Computed values

Calculations on Mn<sub>3</sub>Co<sub>2</sub>IrGe<sub>6</sub> (Cmmm) with PBEsol (remark: doubtful: the cell and its end members may not have kept one structure) yield an energy of mixing from MnCoGe2 and MnIrGe2 in the P6/mmm structure of -16.47 meV/atom.